Simulation summary

SnAg2Ca3 (space group P4/mmm) by rMS-RPBEl -> volume 27.2 Å³ per atom
In2Au3 (space group P-3m1), +0.8% biaxial strain parallel to (10-10) by PBEsol -> density of states within about 0.2 eV of the Fermi level 0.272 states/eV per atom, energy relative to the unstrained cell 0.048 meV/atom, mean in-plane stress, positive in tension 0.177 GPa
InPd4Au (space group Cmmm) by r2SCAN -> density of states within about 0.2 eV of the Fermi level 0.369 states/eV per atom, shear modulus (Hill average) 44.47 GPa, Young's modulus (Hill average) 122.2 GPa, Poisson's ratio (Hill average) 0.374, longitudinal speed of sound in a polycrystal 4.172 km/s, transverse speed of sound in a polycrystal 1.871 km/s
Co2AgNi5 (space group P2), -0.75% biaxial strain in the (001) plane by EAM (force field) -> energy relative to the unstrained cell 1.214 meV/atom, mean in-plane stress, positive in tension -2.241 GPa